Computed values

HSE06 ΔSCF on r2SCAN+rVV10 geometries gives an O atom (bonded to C, and to Hf of the surface) of intact adsorbed acetic acid on hydroxylated monoclinic HfO2(001), with 7.6 bridging OH per nm² (coverage 0.95 per nm²) (remark: not checked against measurements; at best metastable, as a reacted form is lower) an O 1s core-electron binding energy shift (ΔCEBE) relative to O bound to C in an isolated AcOH molecule of -0.32 eV.